r2SCAN meta-GGA gives Sr2Pd7 in R-3m, #166 a universal elastic anisotropy (AU) of 0.09.